Computed values

When the reaction HCOOH* → COOH* + H* on Ru(0001) precovered with 2.9 PF3 per nm² (1.02 nm² cell) is calculated with r2SCAN+rVV10//rev-vdW-DF2 (remark: the same calculation in rev-vdW-DF2 missed its lab check on clean surfaces' barriers; any barrier to entering the layer is left out), the ETS relative to the gas-phase reactant is -0.92 eV.

We ran r2SCAN with HSE06 band edges + a polaron self-interaction correction on Si-site Sc in silicon carbodiimide nitride [No. 41] (remark: such peaks were too low in GaN; this method missed its lab check on levels) and found that its vertical emission energy for radiative electron capture by the 0 state is 3.74 eV.

We ran r2SCAN+rVV10//rev-vdW-DF2 on SiHI2 adsorbed on Si-terminated TaSi2(10-12) precovered with 11.8 Si per nm² (1.53 nm² cell) (remark: the same calculation in rev-vdW-DF2 missed its lab check on clean surfaces; an adsorbed state may be short-lived) and found that its E_ads − E_ads(clean surface), positive if weaker is -0.10 eV.

When Mo dissolved in palladium silicide [No. 189] (element-rich limits at μi = μi(pure element) or where a vacancy formation energy reaches zero, other compounds neglected) is calculated with PBEsol on r2SCAN geometries (remark: not checked against measurements; a lower, disordered structure isn't counted; this route is in doubt), the activation energy for interstitial diffusion at equilibrium under Pd-rich conditions, referenced to the most stable site is 3.03 eV and the activation energy for interstitial diffusion at equilibrium under Si-rich conditions, referenced to the most stable site is 3.79 eV.

When SiH2Cl2 adsorbed on Si-terminated Mo3Si(110) precovered with 3.7 N(CH3)2 per nm² (1.35 nm² cell) is calculated with rev-vdW-DF2 (remark: the layer rearranges into a higher form than its reference, and a lower one may exist; the search may have missed a lower arrangement of the layer), the Bader charge on the adsorbate (net) is -0.61 e, the adsorption-induced work function change is 0.73 eV and the maximum harmonic vibrational wavenumber of the adsorbate is 1547 cm⁻¹.

We ran DFT-LDA on polar orthorhombic (Pca21) Hf0.25Zr0.75O2 with Al on 6.25% of the cation sites and compensating vacancies on 1.56% of the O sites (stress-free, one quasi-random Zr23Hf7Al2O63 cell, single domain, axis 1 the long one and 3 along the polarization as counted from fluorite) (remark: not checked against measurements) and found that its piezoelectric modulus e31 is -1.26 C/m2, its piezoelectric modulus e32 is -1.79 C/m2, its piezoelectric modulus e15 is -0.27 C/m2 and its piezoelectric modulus e24 is 1.02 C/m2.

We ran HSE06 on r2SCAN geometries on an O atom (bonded to 4 In; 3.96 Å from the defect) at interstitial H (charge -1; as a hydroxyl; nearest metals In at 2.6 Å, In at 2.7 Å, In at 2.8 Å, In at 2.8 Å and In at 2.9 Å) in amorphous In2O3 (a-In2O3) (remark: such values missed their lab check; a learned potential made the glass; metals trap two of the electrons, and in HSE06 such forms are almost never as stable as charge +1; includes a lasting rearrangement of the glass; the sign means little, as η is near 1) and found that its nuclear quadrupole coupling constant C_Q of ¹⁷O is 1.68 MHz.

We ran DFT-LDA on monoclinic (P21/c) ZrO2 with Zn on 3.12% of the cation sites and compensating vacancies on 1.56% of the O sites (clamped to the polar phase's (001) plane at 0% biaxial strain, in its own lowest orientation, one quasi-random Zr31ZnO63 cell) (remark: not checked against measurements) and found that its energy relative to the polar orthorhombic Pca2_1 film is -34.3 meV per formula unit.

When B-site Sc in cubic boron arsenide (μ_tot(q = +1) = 1 μB, μ_tot(q = 0) = 0 μB) is calculated with r²SCAN (remark: it has rearranged away from the named sites; one charge would lose its carrier to a band; such barriers missed their lab check, and real ones can be far lower), the classical activation energy for hole capture at charge 0, from the CC diagram is 0.14 eV.

We ran r²SCAN on an O atom (bonded to 3 Ga; 3.26 Å from the defect) at interstitial H (charge -1; as a hydroxyl; nearest metals Ga at 2.3 Å, Ga at 2.3 Å, Zn at 3.0 Å, Ga at 3.0 Å and Ga at 3.1 Å) in amorphous oxide of Ga and Zn in the atomic ratio 5:1 (remark: such values missed their lab check; a learned potential made the glass; the structure isn't a minimum in HSE06; metals trap two of the electrons) and found that its nuclear quadrupole coupling constant C_Q of ¹⁷O is 5.75 MHz and its electric-field-gradient (EFG) asymmetry η is 0.22.

When Ru hopping between interstitial positions in wurtzite beryllium oxide (path: the lowest for long-range travel within one plane, charge +1) is calculated with HSE (remark: a rival form or path lies close; not checked against measurements), the volume of migration, defined as +∂Em/∂p is -0.8 Å^3.

We ran r2SCAN molecular dynamics on one impact of a neutral 25 eV Cl atom on (2×1)-reconstructed silicon (100) surface with one fluorine atom bonded to each dimer atom (vertical incidence, aimed 0.1 Å from the highest Si, line passing 0.59 Å from an F at z = +1.5 Å and 0.10 Å from an Si at z = 0 (z up from the top), slab 0 K) (remark: not checked against measurements; one trajectory, not a mean) and found that its relaxed depth of the retained Cl below the topmost host atom (negative if above) is -1.9 Å, its count of broken slab bonds among the remaining atoms after relaxation is 3 and its N_new, new bonds in the slab between remaining atoms after relaxing is 2.

When B on N's site next to Mg on B's site in h-BN [P63/mmc] (at the measured lattice, charge +2, spin 1/2, about Cs symmetry, nucleus: B with 2 N at 1.42 to 1.48 Å, 2.9 Å from the atom with the most spin, mean of 2 alike) is calculated with HSE, the ¹¹B nuclear quadrupole coupling eQV_zz/h is 3.06 MHz, the EFG asymmetry (Vxx − Vyy)/Vzz is 0.79, the integrated spin magnetization in the atom's Voronoi volume is 0.077 electrons, the Ns↑ − Ns↓ in the atom's PAW sphere is 0.001 electrons and the spin-up minus spin-down p occupation in the atom's PAW sphere is 0.017 electrons.

When Zn-site Sn in zinc telluride (neutral, off-site Sn, vacancy–interstitial-like, defect concentration 1×10²⁰ cm⁻³) is calculated with HSE06 (partly with r2SCAN force constants) + T-matrix and Boltzmann transport (remark: the same calculation in r2SCAN missed its lab check), the mean defect-induced phonon scattering rate at 0.5 THz is 0.43 ns⁻¹, the mean defect-induced phonon scattering rate at 1 THz is 21 ns⁻¹, the mean defect-induced phonon scattering rate at 1.5 THz is 80 ns⁻¹ and the mean defect-induced phonon scattering rate at 2 THz is 72 ns⁻¹.

We ran PBEsol on HSE06 geometries on Ag in an interstitial position in α-alumina (charge 0, spin 1/2, about C3 symmetry, nucleus: O with 4 Al at 1.86 to 1.99 Å, 3.39 Å from the atom with the most spin, mean of 3 alike) (remark: this charge is never the stable one) and found that its ¹⁷O hyperfine coupling (Axx + Ayy + Azz)/3 is -12.5 MHz, its electron–nuclear dipolar coupling constant T for ¹⁷O (A∥ = A_iso + 2T) is -0.54 MHz, its ¹⁷O nuclear quadrupole coupling e²Qq/h is 2.26 MHz and its integrated spin magnetization in the atom's Voronoi volume is 0.007 electrons.

We ran rev-vdW-DF2 on r2SCAN+rVV10 geometries on the reaction Si-O + H2S → Si-SH + H-O of one molecule with one Si-O bond in low-k organosilicate glass (SiCOH) with a 1:1 CH3:Si ratio (Si22C22O33H66 supercell) (attack on Si bonded to 3 O and 1 C, cleaving one 1.64 Å bond to O that bridges 2 Si at 127°, site chosen for low TS energy) (remark: not checked against measurements; the glass is a bond-switching model) and found that its pre-reaction complex (PRC) formation energy from the free gas molecule and the empty glass host is -0.44 eV.

When Co on Si's site in Si2N2O [Cmc21] (charge +1, spin 3, about C1 symmetry, nucleus: Si with 1 O at 1.61 Å and 3 N at 1.71 to 1.76 Å, 3.22 Å from the atom with the most spin, mean of 2 alike) is calculated with PBEsol on HSE06 geometries (remark: not a gapped ground state in this method), the integrated spin magnetization in the atom's Voronoi volume is 0.014 electrons.

When Cl migration by the interstitial mechanism in Ag [Fm-3m] is calculated with r2SCAN + harmonic transition-state theory (remark: not checked against measurements; most of the impurity would be trapped at vacancies, so a measured diffusivity would be lower), the log10 of the diffusion coefficient in m²/s at 100 °C is -10.3, the log10 of the diffusion coefficient in m²/s at 400 °C is -8.5, the log10 of the diffusion coefficient in m²/s at 800 °C is -7.7, the activation energy for diffusion from the Arrhenius slope at 400 °C is 0.29 eV and the base-10 logarithm of the Arrhenius prefactor for diffusion in m²/s at 400 °C is -6.4.

When a Ga atom (in C2H5Ga; bonded to C, and to 3 N of the surface) of reacted GaEt3 (split into C2H5Ga (on N) and 2 × C2H5 (on Si)) on clean β-Si3N4(0001) surface (θ = 0.67 nm⁻²) is calculated with r2SCAN ΔSCF on r2SCAN+rVV10 geometries (remark: its lab check passed, but had no case like this; the surface is metastable, as it has a lower form; its calibration, in a metal, may not carry over; other products may be lower), the EB(Ga 2p3/2) (adsorbate-free surface E_vac = 0, calibrated to one experimental line) is 1122.96 eV.

When the reaction Ni(iPr-amd)2* → Ni(iPr-amd)* + iPr-amd* on Ni/Si-terminated NiSi(111) precovered with 1.3 N(CH3)2 per nm² (1.54 nm² cell, iPr-amd: N,N'-diisopropylacetamidinate) is calculated with harmonic transition-state theory on optB88-vdW//rev-vdW-DF2 (remark: the same calculation in rev-vdW-DF2 missed its lab check on clean surfaces' barriers; the layer rearranges into a higher form than its reference, and a lower one may exist; the surface itself rearranges; DFT didn't follow the whole path; may be too fast, as any rise to the separated fragments isn't counted), the log₁₀ of the forward rate constant kf (s⁻¹) at 200 °C is 5.6, the log₁₀ of the forward rate constant kf (s⁻¹) at 300 °C is 6.7 and the log₁₀ of the forward rate constant kf (s⁻¹) at 400 °C is 7.5.

We ran rev-vdW-DF2 on the Rh(100)-mediated conversion of Rh(cyclo[C(CHCH3)CHCHCHCH])(1,3-CHD)* to Rh(1,3-CHD)* and cyclo[C(CHCH3)CHCHCHCH]* (chd: 1,3-cyclohexadiene) (remark: the barrier may be far too high, as the path may not begin at the reactant's lowest pose; the path may not begin at the reactant's pose; DFT didn't follow the whole path) and found that its stretched Rh-C bond length in the TS geometry (bond breaking) is 2.36 Å, its magnitude of the imaginary frequency at the transition state in the rigid-slab approximation is 157 cm⁻¹, its net charge on the adsorbate at the saddle point (Bader partitioning) is -0.32 e and its zero-point energy correction to the forward activation energy is -0.02 eV.

When one Pb atom on suspended single-layer 1H-MoTe2 with one O substituting for Te on the upper side is calculated with rev-vdW-DF2 on r2SCAN+rVV10 geometries (remark: not checked against measurements; the saddle is unconfirmed; assumes that the spin changes freely), the penetration barrier from above, relative to the landing site is 2.88 eV and the energy barrier for penetration through the sheet from below, measured from the landing site is 2.63 eV.

When Hf-site vanadium in zircon-type hafnium silicate (μ_tot(q = -1) = 2 μB, μ_tot(q = -2) = 3 μB) is calculated with HSE (remark: from an extrapolated curve; such barriers missed their lab check, and real ones can be far lower), the classical thermal barrier for electron capture from the 1D configuration-coordinate model, starting charge state -1 is 0.11 eV.

When subsurface N interstitial at the Sc-terminated ScSi(010) surface (axes c < a < b, the most weakly bound atom of an adsorbed layer of 5.2 N atoms/nm² (3 per cell), with the others left on the surface, most stable site 2.15 to 4.3 Å deep) is calculated with rev-vdW-DF2, the greatest distance moved by a host atom under the combined influence of the cell's N atoms is 0.35 Å and the N-induced host strain energy (supercell total for all N atoms) is 1.05 eV.